CaY2ScBi4 (space group P2/m)
functional: r2SCAN+rVV10
density of electronic states at ε_F: 0.32 per eV per atom

RuPd4Pt5 (space group P4/mmm)
functional: DFT (r2SCAN)
density of electronic states at ε_F: 1.47 per eV per atom